Relaxed structures from a DFT study of HCOOH adsorbed on Ir(111) precovered with 1.9 (MeCp) per nm²

They can include metastable forms and reference structures, such as a clean host or a free molecule. Learned potentials proposed many of the starting structures, and made any amorphous part.

A slab (C19H23Ir150O2), relaxed in rev-vdW-DF2 with the first 100 atoms held:
194
Lattice="13.643 0 0 -6.8215 11.8152 0 0 0 30" pbc="T T F"
Ir 1.364 0.788 6
Ir 4.093 0.788 6
Ir 6.821 0.788 6
Ir 9.55 0.788 6
Ir 12.279 0.788 6
Ir 0 3.151 6
Ir 2.729 3.151 6
Ir 5.457 3.151 6
Ir 8.186 3.151 6
Ir 10.914 3.151 6
Ir -1.364 5.514 6
Ir 1.364 5.514 6
Ir 4.093 5.514 6
Ir 6.822 5.514 6
Ir 9.55 5.514 6
Ir -2.729 7.877 6
Ir 0 7.877 6
Ir 2.729 7.877 6
Ir 5.457 7.877 6
Ir 8.186 7.877 6
Ir -4.093 10.24 6
Ir -1.364 10.24 6
Ir 1.364 10.24 6
Ir 4.093 10.24 6
Ir 6.822 10.24 6
Ir 0 0 8.228
Ir 2.729 0 8.228
Ir 5.457 0 8.228
Ir 8.186 0 8.228
Ir 10.914 0 8.228
Ir -1.364 2.363 8.228
Ir 1.364 2.363 8.228
Ir 4.093 2.363 8.228
Ir 6.822 2.363 8.228
Ir 9.55 2.363 8.228
Ir -2.729 4.726 8.228
Ir 0 4.726 8.228
Ir 2.729 4.726 8.228
Ir 5.457 4.726 8.228
Ir 8.186 4.726 8.228
Ir -4.093 7.089 8.228
Ir -1.364 7.089 8.228
Ir 1.364 7.089 8.228
Ir 4.093 7.089 8.228
Ir 6.821 7.089 8.228
Ir -5.457 9.452 8.228
Ir -2.729 9.452 8.228
Ir 0 9.452 8.228
Ir 2.729 9.452 8.228
Ir 5.457 9.452 8.228
Ir 0 1.575 10.456
Ir 2.729 1.575 10.456
Ir 5.457 1.575 10.456
Ir 8.186 1.575 10.456
Ir 10.914 1.575 10.456
Ir -1.364 3.938 10.456
Ir 1.364 3.938 10.456
Ir 4.093 3.938 10.456
Ir 6.822 3.938 10.456
Ir 9.55 3.938 10.456
Ir -2.729 6.301 10.456
Ir 0 6.301 10.456
Ir 2.729 6.301 10.456
Ir 5.457 6.301 10.456
Ir 8.186 6.301 10.456
Ir -4.093 8.665 10.456
Ir -1.364 8.665 10.456
Ir 1.364 8.665 10.456
Ir 4.093 8.665 10.456
Ir 6.821 8.665 10.456
Ir -5.457 11.027 10.456
Ir -2.729 11.027 10.456
Ir 0 11.027 10.456
Ir 2.729 11.027 10.456
Ir 5.457 11.027 10.456
Ir 1.364 0.788 12.684
Ir 4.093 0.788 12.684
Ir 6.821 0.788 12.684
Ir 9.55 0.788 12.684
Ir 12.279 0.788 12.684
Ir 0 3.151 12.684
Ir 2.729 3.151 12.684
Ir 5.457 3.151 12.684
Ir 8.186 3.151 12.684
Ir 10.914 3.151 12.684
Ir -1.364 5.514 12.684
Ir 1.364 5.514 12.684
Ir 4.093 5.514 12.684
Ir 6.822 5.514 12.684
Ir 9.55 5.514 12.684
Ir -2.729 7.877 12.684
Ir 0 7.877 12.684
Ir 2.729 7.877 12.684
Ir 5.457 7.877 12.684
Ir 8.186 7.877 12.684
Ir -4.093 10.24 12.684
Ir -1.364 10.24 12.684
Ir 1.364 10.24 12.684
Ir 4.093 10.24 12.684
Ir 6.822 10.24 12.684
Ir 2.73 0.005 14.906
Ir 5.46 0.012 14.901
Ir 8.186 0.012 14.906
Ir 4.095 2.348 14.934
Ir 9.531 2.346 14.919
Ir 1.37 2.356 14.916
Ir 6.822 2.36 14.911
Ir 12.273 2.367 14.881
Ir -2.733 4.742 14.913
Ir -0.005 4.737 14.892
Ir 2.732 4.725 14.892
Ir 5.464 4.723 14.902
Ir 8.184 4.72 14.899
Ir -4.08 7.079 14.908
Ir -1.368 7.092 14.909
Ir 1.359 7.088 14.895
Ir 4.089 7.107 14.915
Ir 6.821 7.095 14.902
Ir -2.716 9.443 14.902
Ir 2.738 9.445 14.908
Ir 8.177 9.445 14.901
Ir -0.016 9.453 14.919
Ir 5.451 9.452 14.912
Ir 4.102 11.806 14.898
Ir 6.806 11.805 14.903
Ir -4.116 8.682 17.044
Ir 1.375 8.671 17.048
Ir -5.437 11.028 17.047
Ir 2.719 11.04 17.04
Ir -0.026 1.595 17.076
Ir 10.933 1.585 17.061
Ir -1.361 3.908 17.05
Ir 9.564 3.947 17.055
Ir 1.363 3.952 17.072
Ir 4.061 3.969 17.055
Ir 2.717 6.284 17.073
Ir 5.457 6.274 17.057
Ir 8.175 6.298 17.065
Ir -2.744 11.027 17.056
Ir 0.006 11.017 17.05
Ir 2.703 1.571 17.154
Ir 5.445 1.574 17.238
Ir 6.832 3.97 17.152
Ir 0.027 6.29 17.151
Ir 6.846 8.646 17.155
Ir 8.219 1.581 17.311
Ir -2.742 6.283 17.272
Ir 4.069 8.644 17.272
Ir -1.36 8.691 17.273
Ir 5.47 11.054 17.272
H 0.574 2.3 19.102
C 5.627 2.503 19.244
C 6.839 3.369 19.195
C -0.443 6.594 19.211
C 6.335 8.928 19.209
C 6.016 1.12 19.297
C 7.503 1.075 19.326
C 8.006 2.427 19.332
C -1.826 6.007 19.259
C -2.814 7.051 19.311
C -0.682 8.079 19.257
C -2.094 8.356 19.308
C 4.936 8.374 19.256
C 3.977 9.447 19.307
C 6.133 10.418 19.257
C 4.73 10.732 19.309
O 2.807 1.409 19.412
H 4.672 2.879 19.609
H 5.4 0.328 19.726
H 9.598 3.833 19.732
H -1.979 5.004 19.663
H 4.75 7.379 19.669
H 0.078 8.746 19.674
H 6.909 11.065 19.672
H 8.039 0.236 19.777
H 6.846 4.258 19.841
H -3.799 6.941 19.765
H -2.531 9.253 19.75
H 2.984 9.363 19.751
H 4.322 11.639 19.757
H 10.044 2.135 20.02
H 1.554 6.502 20.045
O 0.785 2.204 20.117
C 9.223 2.861 20.1
H 0.677 4.959 20.09
H 7.427 7.267 20.068
H 8.308 8.816 20.089
C 0.564 6.046 20.203
C 7.317 8.353 20.211
C 1.983 1.712 20.282
H 8.952 2.985 21.165
H 0.238 6.26 21.24
H 6.969 8.537 21.246
H 2.238 1.566 21.348

A slab (C19H23Ir150O2), relaxed in rev-vdW-DF2 with the first 100 atoms held:
194
Lattice="13.643 0 0 -6.8215 11.8152 0 0 0 30" pbc="T T F"
Ir 1.364 0.788 6
Ir 4.093 0.788 6
Ir 6.821 0.788 6
Ir 9.55 0.788 6
Ir 12.279 0.788 6
Ir 0 3.151 6
Ir 2.729 3.151 6
Ir 5.457 3.151 6
Ir 8.186 3.151 6
Ir 10.914 3.151 6
Ir -1.364 5.514 6
Ir 1.364 5.514 6
Ir 4.093 5.514 6
Ir 6.822 5.514 6
Ir 9.55 5.514 6
Ir -2.729 7.877 6
Ir 0 7.877 6
Ir 2.729 7.877 6
Ir 5.457 7.877 6
Ir 8.186 7.877 6
Ir -4.093 10.24 6
Ir -1.364 10.24 6
Ir 1.364 10.24 6
Ir 4.093 10.24 6
Ir 6.822 10.24 6
Ir 0 0 8.228
Ir 2.729 0 8.228
Ir 5.457 0 8.228
Ir 8.186 0 8.228
Ir 10.914 0 8.228
Ir -1.364 2.363 8.228
Ir 1.364 2.363 8.228
Ir 4.093 2.363 8.228
Ir 6.822 2.363 8.228
Ir 9.55 2.363 8.228
Ir -2.729 4.726 8.228
Ir 0 4.726 8.228
Ir 2.729 4.726 8.228
Ir 5.457 4.726 8.228
Ir 8.186 4.726 8.228
Ir -4.093 7.089 8.228
Ir -1.364 7.089 8.228
Ir 1.364 7.089 8.228
Ir 4.093 7.089 8.228
Ir 6.821 7.089 8.228
Ir -5.457 9.452 8.228
Ir -2.729 9.452 8.228
Ir 0 9.452 8.228
Ir 2.729 9.452 8.228
Ir 5.457 9.452 8.228
Ir 0 1.575 10.456
Ir 2.729 1.575 10.456
Ir 5.457 1.575 10.456
Ir 8.186 1.575 10.456
Ir 10.914 1.575 10.456
Ir -1.364 3.938 10.456
Ir 1.364 3.938 10.456
Ir 4.093 3.938 10.456
Ir 6.822 3.938 10.456
Ir 9.55 3.938 10.456
Ir -2.729 6.301 10.456
Ir 0 6.301 10.456
Ir 2.729 6.301 10.456
Ir 5.457 6.301 10.456
Ir 8.186 6.301 10.456
Ir -4.093 8.665 10.456
Ir -1.364 8.665 10.456
Ir 1.364 8.665 10.456
Ir 4.093 8.665 10.456
Ir 6.821 8.665 10.456
Ir -5.457 11.027 10.456
Ir -2.729 11.027 10.456
Ir 0 11.027 10.456
Ir 2.729 11.027 10.456
Ir 5.457 11.027 10.456
Ir 1.364 0.788 12.684
Ir 4.093 0.788 12.684
Ir 6.821 0.788 12.684
Ir 9.55 0.788 12.684
Ir 12.279 0.788 12.684
Ir 0 3.151 12.684
Ir 2.729 3.151 12.684
Ir 5.457 3.151 12.684
Ir 8.186 3.151 12.684
Ir 10.914 3.151 12.684
Ir -1.364 5.514 12.684
Ir 1.364 5.514 12.684
Ir 4.093 5.514 12.684
Ir 6.822 5.514 12.684
Ir 9.55 5.514 12.684
Ir -2.729 7.877 12.684
Ir 0 7.877 12.684
Ir 2.729 7.877 12.684
Ir 5.457 7.877 12.684
Ir 8.186 7.877 12.684
Ir -4.093 10.24 12.684
Ir -1.364 10.24 12.684
Ir 1.364 10.24 12.684
Ir 4.093 10.24 12.684
Ir 6.822 10.24 12.684
Ir 10.912 0.001 14.9
Ir -1.364 2.385 14.9
Ir 1.373 2.351 14.911
Ir 4.086 2.355 14.906
Ir 6.829 2.36 14.878
Ir 9.553 2.385 14.902
Ir -2.727 4.725 14.913
Ir -0.018 4.721 14.909
Ir 2.726 4.726 14.892
Ir 5.465 4.73 14.882
Ir 8.205 4.72 14.917
Ir -4.086 7.092 14.917
Ir -1.368 7.091 14.917
Ir 1.361 7.108 14.916
Ir 4.094 7.094 14.883
Ir 6.827 7.104 14.912
Ir -2.73 9.445 14.913
Ir 2.707 9.442 14.904
Ir 5.476 9.443 14.903
Ir -5.457 9.451 14.909
Ir -0.001 9.453 14.912
Ir -6.8 11.803 14.906
Ir -4.106 11.813 14.941
Ir -1.354 11.805 14.917
Ir 1.348 11.802 14.901
Ir 10.918 1.541 17.042
Ir 0.039 6.283 17.04
Ir 8.152 6.274 17.039
Ir 2.756 11.047 17.042
Ir 5.422 11.043 17.04
Ir -2.722 11.056 17.039
Ir 0.001 1.584 17.058
Ir 5.475 1.601 17.066
Ir 8.166 1.587 17.061
Ir 1.378 3.946 17.07
Ir 6.799 3.925 17.072
Ir 4.105 3.96 17.08
Ir -2.73 6.303 17.128
Ir 2.748 6.297 17.074
Ir 5.435 6.285 17.07
Ir 4.089 8.642 17.055
Ir -4.092 8.663 17.125
Ir -1.37 8.665 17.127
Ir 2.736 1.606 17.16
Ir -1.338 3.924 17.28
Ir 9.514 3.921 17.303
Ir 1.395 8.649 17.308
Ir 6.787 8.636 17.267
Ir -5.479 11.048 17.296
Ir -0.004 11.063 17.279
H 2.691 3.924 19.085
C -2.715 5.753 19.18
C -4.587 8.915 19.175
C -0.904 8.953 19.179
C -1.985 3.473 19.319
C -1.532 4.837 19.267
C 9.741 4.847 19.28
C 7.685 8.321 19.255
C 0.474 8.379 19.282
C 6.709 9.374 19.311
C -4.804 10.391 19.277
C -0.704 10.435 19.265
C 0.703 10.727 19.32
O 2.914 1.53 19.413
C 10.161 3.47 19.363
C 1.455 9.432 19.367
C 7.428 10.686 19.357
H 7.508 7.318 19.646
H -0.574 5.168 19.672
H 8.793 5.191 19.7
H 0.649 7.385 19.701
H -4.045 11.055 19.693
H -1.473 11.098 19.667
H -1.415 2.659 19.772
H -2.707 6.637 19.83
H -3.817 8.478 19.823
H -1.674 8.517 19.827
H 5.722 9.264 19.764
H 1.119 11.628 19.773
H 12.584 0.132 19.902
H 9.743 1.41 19.869
H 3.449 10.1 19.872
H 0.522 0.947 19.974
H 8.349 2.51 20.046
O 2.761 3.707 20.093
H 3.191 8.343 20.054
C 9.438 2.425 20.17
C 2.722 9.33 20.174
C -6.818 11.812 20.157
C 2.905 2.422 20.27
H 9.683 2.556 21.241
H 2.485 9.48 21.245
H 6.895 11.572 21.235
H 3.028 2.153 21.334

A slab (C19H23Ir150O2), relaxed in rev-vdW-DF2 with the first 100 atoms held:
194
Lattice="13.643 0 0 -6.8215 11.8152 0 0 0 30" pbc="T T F"
Ir 1.364 0.788 6
Ir 4.093 0.788 6
Ir 6.821 0.788 6
Ir 9.55 0.788 6
Ir 12.279 0.788 6
Ir 0 3.151 6
Ir 2.729 3.151 6
Ir 5.457 3.151 6
Ir 8.186 3.151 6
Ir 10.914 3.151 6
Ir -1.364 5.514 6
Ir 1.364 5.514 6
Ir 4.093 5.514 6
Ir 6.822 5.514 6
Ir 9.55 5.514 6
Ir -2.729 7.877 6
Ir 0 7.877 6
Ir 2.729 7.877 6
Ir 5.457 7.877 6
Ir 8.186 7.877 6
Ir -4.093 10.24 6
Ir -1.364 10.24 6
Ir 1.364 10.24 6
Ir 4.093 10.24 6
Ir 6.822 10.24 6
Ir 0 0 8.228
Ir 2.729 0 8.228
Ir 5.457 0 8.228
Ir 8.186 0 8.228
Ir 10.914 0 8.228
Ir -1.364 2.363 8.228
Ir 1.364 2.363 8.228
Ir 4.093 2.363 8.228
Ir 6.822 2.363 8.228
Ir 9.55 2.363 8.228
Ir -2.729 4.726 8.228
Ir 0 4.726 8.228
Ir 2.729 4.726 8.228
Ir 5.457 4.726 8.228
Ir 8.186 4.726 8.228
Ir -4.093 7.089 8.228
Ir -1.364 7.089 8.228
Ir 1.364 7.089 8.228
Ir 4.093 7.089 8.228
Ir 6.821 7.089 8.228
Ir -5.457 9.452 8.228
Ir -2.729 9.452 8.228
Ir 0 9.452 8.228
Ir 2.729 9.452 8.228
Ir 5.457 9.452 8.228
Ir 0 1.575 10.456
Ir 2.729 1.575 10.456
Ir 5.457 1.575 10.456
Ir 8.186 1.575 10.456
Ir 10.914 1.575 10.456
Ir -1.364 3.938 10.456
Ir 1.364 3.938 10.456
Ir 4.093 3.938 10.456
Ir 6.822 3.938 10.456
Ir 9.55 3.938 10.456
Ir -2.729 6.301 10.456
Ir 0 6.301 10.456
Ir 2.729 6.301 10.456
Ir 5.457 6.301 10.456
Ir 8.186 6.301 10.456
Ir -4.093 8.665 10.456
Ir -1.364 8.665 10.456
Ir 1.364 8.665 10.456
Ir 4.093 8.665 10.456
Ir 6.821 8.665 10.456
Ir -5.457 11.027 10.456
Ir -2.729 11.027 10.456
Ir 0 11.027 10.456
Ir 2.729 11.027 10.456
Ir 5.457 11.027 10.456
Ir 1.364 0.788 12.684
Ir 4.093 0.788 12.684
Ir 6.821 0.788 12.684
Ir 9.55 0.788 12.684
Ir 12.279 0.788 12.684
Ir 0 3.151 12.684
Ir 2.729 3.151 12.684
Ir 5.457 3.151 12.684
Ir 8.186 3.151 12.684
Ir 10.914 3.151 12.684
Ir -1.364 5.514 12.684
Ir 1.364 5.514 12.684
Ir 4.093 5.514 12.684
Ir 6.822 5.514 12.684
Ir 9.55 5.514 12.684
Ir -2.729 7.877 12.684
Ir 0 7.877 12.684
Ir 2.729 7.877 12.684
Ir 5.457 7.877 12.684
Ir 8.186 7.877 12.684
Ir -4.093 10.24 12.684
Ir -1.364 10.24 12.684
Ir 1.364 10.24 12.684
Ir 4.093 10.24 12.684
Ir 6.822 10.24 12.684
Ir 2.726 0.009 14.908
Ir 5.46 0.002 14.888
Ir 10.916 0.004 14.914
Ir 1.373 2.363 14.919
Ir 4.085 2.376 14.93
Ir 6.823 2.374 14.896
Ir 9.568 2.359 14.915
Ir 12.266 2.361 14.902
Ir -2.731 4.739 14.912
Ir -0.004 4.736 14.9
Ir 2.747 4.722 14.901
Ir 5.456 4.73 14.911
Ir 8.181 4.724 14.902
Ir -4.081 7.077 14.907
Ir -1.368 7.089 14.912
Ir 1.357 7.085 14.904
Ir 4.103 7.084 14.907
Ir 6.804 7.082 14.914
Ir -2.717 9.441 14.894
Ir -0.013 9.446 14.907
Ir 8.185 9.449 14.888
Ir 2.729 9.458 14.901
Ir 5.457 9.465 14.906
Ir 1.374 11.811 14.901
Ir 6.804 11.81 14.9
Ir 0.011 1.592 17.043
Ir 2.704 6.316 17.046
Ir -4.12 8.691 17.04
Ir 4.087 8.654 17.049
Ir 5.471 1.534 17.052
Ir 8.157 1.585 17.052
Ir -1.363 3.931 17.055
Ir 1.348 3.945 17.066
Ir 6.85 3.93 17.149
Ir 9.54 3.944 17.07
Ir 8.197 6.312 17.052
Ir 1.384 8.673 17.052
Ir 6.84 8.678 17.07
Ir -5.453 11.002 17.063
Ir -2.723 11.036 17.057
Ir -0.009 11.046 17.071
Ir 2.713 1.557 17.155
Ir 0.028 6.293 17.171
Ir 2.7 11.011 17.156
Ir 10.9 1.597 17.276
Ir 4.083 3.933 17.26
Ir -2.748 6.284 17.273
Ir 5.466 6.331 17.275
Ir -1.361 8.697 17.259
Ir 5.473 11.009 17.272
H 0.883 2.662 19.036
C 5.006 3.65 19.246
C 6.385 4.237 19.207
C -0.485 6.622 19.221
C 3.191 11.289 19.213
C 10.226 0.962 19.261
C 11.63 1.263 19.316
C 4.016 4.692 19.307
C 6.149 5.723 19.258
C -1.87 6.037 19.266
C 4.737 5.997 19.311
C -2.855 7.085 19.303
C -0.722 8.108 19.253
C -2.132 8.387 19.295
C 4.584 10.725 19.26
C 5.552 11.787 19.312
O 2.865 1.351 19.394
H 4.855 2.64 19.631
H 9.457 1.616 19.676
H -2.035 5.04 19.683
H 6.907 6.391 19.673
H -3.847 6.986 19.746
H 0.031 8.777 19.673
H -2.57 9.291 19.72
H 4.764 9.728 19.668
H 12.049 2.161 19.772
H 3.03 4.59 19.76
H 4.298 6.891 19.757
H 6.542 11.688 19.757
H 8.387 4.091 20.033
O 1.019 2.508 20.059
H 7.444 2.579 20.1
H 1.495 6.566 20.088
H 2.136 9.622 20.096
H 1.196 11.136 20.052
C 7.381 3.674 20.201
H 0.628 5.01 20.155
C 0.509 6.099 20.239
C 2.202 10.715 20.209
C 2.099 1.796 20.255
H 7.07 3.91 21.237
H 2.521 10.939 21.245
H 2.298 1.599 21.323
H 0.167 6.333 21.266

A slab (C19H23Ir150O2), relaxed in rev-vdW-DF2 with the first 100 atoms held:
194
Lattice="13.643 0 0 -6.8215 11.8152 0 0 0 30" pbc="T T F"
Ir 1.364 0.788 6
Ir 4.093 0.788 6
Ir 6.821 0.788 6
Ir 9.55 0.788 6
Ir 12.279 0.788 6
Ir 0 3.151 6
Ir 2.729 3.151 6
Ir 5.457 3.151 6
Ir 8.186 3.151 6
Ir 10.914 3.151 6
Ir -1.364 5.514 6
Ir 1.364 5.514 6
Ir 4.093 5.514 6
Ir 6.822 5.514 6
Ir 9.55 5.514 6
Ir -2.729 7.877 6
Ir 0 7.877 6
Ir 2.729 7.877 6
Ir 5.457 7.877 6
Ir 8.186 7.877 6
Ir -4.093 10.24 6
Ir -1.364 10.24 6
Ir 1.364 10.24 6
Ir 4.093 10.24 6
Ir 6.822 10.24 6
Ir 0 0 8.228
Ir 2.729 0 8.228
Ir 5.457 0 8.228
Ir 8.186 0 8.228
Ir 10.914 0 8.228
Ir -1.364 2.363 8.228
Ir 1.364 2.363 8.228
Ir 4.093 2.363 8.228
Ir 6.822 2.363 8.228
Ir 9.55 2.363 8.228
Ir -2.729 4.726 8.228
Ir 0 4.726 8.228
Ir 2.729 4.726 8.228
Ir 5.457 4.726 8.228
Ir 8.186 4.726 8.228
Ir -4.093 7.089 8.228
Ir -1.364 7.089 8.228
Ir 1.364 7.089 8.228
Ir 4.093 7.089 8.228
Ir 6.821 7.089 8.228
Ir -5.457 9.452 8.228
Ir -2.729 9.452 8.228
Ir 0 9.452 8.228
Ir 2.729 9.452 8.228
Ir 5.457 9.452 8.228
Ir 0 1.575 10.456
Ir 2.729 1.575 10.456
Ir 5.457 1.575 10.456
Ir 8.186 1.575 10.456
Ir 10.914 1.575 10.456
Ir -1.364 3.938 10.456
Ir 1.364 3.938 10.456
Ir 4.093 3.938 10.456
Ir 6.822 3.938 10.456
Ir 9.55 3.938 10.456
Ir -2.729 6.301 10.456
Ir 0 6.301 10.456
Ir 2.729 6.301 10.456
Ir 5.457 6.301 10.456
Ir 8.186 6.301 10.456
Ir -4.093 8.665 10.456
Ir -1.364 8.665 10.456
Ir 1.364 8.665 10.456
Ir 4.093 8.665 10.456
Ir 6.821 8.665 10.456
Ir -5.457 11.027 10.456
Ir -2.729 11.027 10.456
Ir 0 11.027 10.456
Ir 2.729 11.027 10.456
Ir 5.457 11.027 10.456
Ir 1.364 0.788 12.684
Ir 4.093 0.788 12.684
Ir 6.821 0.788 12.684
Ir 9.55 0.788 12.684
Ir 12.279 0.788 12.684
Ir 0 3.151 12.684
Ir 2.729 3.151 12.684
Ir 5.457 3.151 12.684
Ir 8.186 3.151 12.684
Ir 10.914 3.151 12.684
Ir -1.364 5.514 12.684
Ir 1.364 5.514 12.684
Ir 4.093 5.514 12.684
Ir 6.822 5.514 12.684
Ir 9.55 5.514 12.684
Ir -2.729 7.877 12.684
Ir 0 7.877 12.684
Ir 2.729 7.877 12.684
Ir 5.457 7.877 12.684
Ir 8.186 7.877 12.684
Ir -4.093 10.24 12.684
Ir -1.364 10.24 12.684
Ir 1.364 10.24 12.684
Ir 4.093 10.24 12.684
Ir 6.822 10.24 12.684
Ir -0.001 0.002 14.889
Ir 2.732 -0.001 14.896
Ir 8.18 0.003 14.913
Ir 10.901 -0.001 14.899
Ir -1.366 2.367 14.892
Ir 1.361 2.382 14.909
Ir 4.093 2.373 14.906
Ir 6.834 2.354 14.91
Ir 9.534 2.363 14.914
Ir -2.73 4.738 14.905
Ir 0.013 4.723 14.902
Ir 2.725 4.73 14.912
Ir 5.452 4.724 14.903
Ir 8.182 4.738 14.913
Ir -1.372 7.087 14.905
Ir 1.376 7.085 14.909
Ir 4.076 7.084 14.914
Ir 6.833 7.08 14.912
Ir 9.545 7.09 14.912
Ir -5.443 9.44 14.901
Ir -2.74 9.448 14.909
Ir 5.457 9.45 14.893
Ir -0.007 9.465 14.914
Ir 2.722 9.457 14.897
Ir -1.351 11.806 14.911
Ir -0.024 6.313 17.044
Ir 6.789 8.694 17.044
Ir 2.724 1.543 17.056
Ir -0.023 1.563 17.079
Ir 5.428 1.587 17.05
Ir 10.946 1.594 17.056
Ir -1.373 3.925 17.065
Ir 6.808 3.943 17.067
Ir 9.557 3.925 17.061
Ir 5.466 6.31 17.053
Ir -1.354 8.668 17.058
Ir 1.36 8.655 17.051
Ir 4.103 8.685 17.07
Ir -5.466 11.047 17.072
Ir -2.751 11.042 17.076
Ir 2.756 11.013 17.146
Ir 5.465 11.028 17.073
Ir 4.113 3.925 17.157
Ir -2.704 6.29 17.166
Ir 8.197 1.598 17.268
Ir 1.343 3.916 17.265
Ir 2.734 6.334 17.272
Ir 8.163 6.283 17.27
Ir -4.095 8.693 17.264
Ir -0.017 11.013 17.271
C 3.616 4.221 19.213
C -3.214 6.588 19.219
C 2.279 11.279 19.21
C 8.904 0.953 19.256
C 7.503 1.27 19.312
C 2.222 3.658 19.26
C 1.256 4.721 19.305
C 3.405 5.71 19.258
C 1.998 6.012 19.306
C 9.038 6.017 19.261
C 8.067 7.077 19.306
C -3.43 8.076 19.264
C 8.807 8.37 19.304
C 0.88 10.732 19.261
C -0.078 11.803 19.315
H 2.012 0.127 19.4
H 9.689 1.6 19.654
H 2.037 2.668 19.68
H 0.266 4.625 19.748
H 8.864 5.021 19.674
H 4.175 6.366 19.673
H 7.074 6.989 19.749
H -2.675 8.745 19.681
H -5.266 9.272 19.741
H 0.688 9.738 19.672
H 7.097 2.176 19.764
H 1.578 6.915 19.752
H -1.068 11.712 19.761
H 3.377 9.607 20.042
H 4.693 2.556 20.082
H 5.599 4.091 20.075
H -2.107 4.939 20.087
H -1.239 6.499 20.097
H 4.273 11.14 20.052
C 4.601 3.646 20.212
C -2.225 6.026 20.221
C 3.277 10.694 20.19
O 1.856 0.313 20.379
O -2.993 11.043 20.713
C -3.963 11.65 21.117
H 4.266 3.848 21.247
H 2.947 10.879 21.23
H -2.573 6.216 21.254
H 2.682 0.07 22.187
